| formula | system | method | remark | oxygen K-shell absorption cross-section σ at the spectrum's only peak [Mb] |
|---|---|---|---|---|
| non-crystalline InGaZnO4 | mean spectrum of 8 random O atoms, pristine, quenched model 8, 1 eV broadening, energies calibrated against the measured ZnO peak | r²SCAN with half a core hole | not checked against measurements; a learned potential made the glass | 0.98 |